First-principles data

r2SCAN gives cubic Ti6Sn2N (Fm-3m) a calculated energy band gap of 0.0 eV.
DD-RSH-CAM with spin-orbit coupling predicts that cubic La3Bi5O12 (I-43m) has a calculated energy band gap of 4.7 eV.
HSE06+D3 predicts that TlBi3In7SbS18 (Pm) has a calculated energy band gap of 2.1 eV.
PBE0 predicts that trigonal EuAl35ON35 (P3m1) has a calculated energy band gap of 2.9 eV.
r2SCAN predicts that monoclinic yttrium metaborate (YB3O6) (P21) has a calculated energy band gap of 5.8 eV.
HSE06 predicts that orthorhombic BaMgTe2 (Pnma) has a calculated energy band gap of 2.4 eV.
r2SCAN+U gives Mg4NiO5 (Fdd2) a calculated energy band gap of 3.6 eV.
HSE06 gives cubic Zn5Sn3P6Te2 (I-43m) a calculated energy band gap of 1.4 eV.
HSE06 predicts that monoclinic ScIn7O12 (C2/c) has a calculated energy band gap of 3.0 eV.
HSE06 gives Fe2TaAl (I4/mmm) a calculated energy band gap of 1.5 eV.
HSE06 gives BiGeSe2I (P63mc) a calculated energy band gap of 1.6 eV.
r2SCAN gives tetragonal Ta3Au (P4mm) a calculated energy band gap of 0.0 eV. When Ta3Au (A15, Pm-3n) is measured, the band gap is 0 eV (a metal, no gap).
G0W0 with spin-orbit coupling gives orthorhombic CoSbSe (Pbca) a calculated energy band gap of 0.8 eV.
r2SCAN predicts that orthorhombic Er2TiTa2Si4 (Pnma) (remark: 4f levels left out) has a calculated energy band gap of 0.0 eV.
HSE06 gives orthorhombic thallium metaborate (TlBO2) (Pnma) a calculated energy band gap of 3.8 eV.
r2SCAN+D4 gives tetragonal TaNi5Te2 (I4/mmm) a calculated energy band gap of 0.0 eV.